Calculated properties

formula	space group	theory	result
rhombohedral Ti3IrSe6	No. 148	r2SCAN	field gradient Vzz (Se) 16.0 ×10²¹ V/m²; field gradient's asymmetry (Se) 0.19
monoclinic ScMnZn11	No. 12	r2SCAN	largest spin moment within a sphere 3.55 μB